Within DFT-PBEsol, Hf3C [Immm] (on the lattice of Ti3C) (remark: without LO-TO splitting) is found to have a maximum zone-center phonon frequency (no LO-TO splitting) of 821 cm-1.
CaScTeSe [R3m] was studied in DFT-PBEsol (remark: without LO-TO splitting), where its maximum zone-center phonon frequency (no LO-TO splitting) equals 230 cm-1.